{"formula": "amorphous indium gallium zinc oxide with an atomic ratio of In:Ga:Zn = 2:3:1", "case": "O atom (bonded to 2 In and 1 Zn; 2.28 Å from the defect) at an O vacancy holding one H (charge -1; as H on metal; the missing O was bonded to 2 In and 1 Ga; nearest metals In at 1.6 Å, Ga at 2.4 Å, In at 2.4 Å, Ga at 2.8 Å and Zn at 3.1 Å)", "xc": "LAK on r2SCAN geometries", "remark": "such values missed their lab check; a learned potential made the glass; metals trap two of the electrons, and in HSE06 such forms are almost never as stable as charge +1", "¹⁷O QCC (C_Q) [MHz]": 2.92}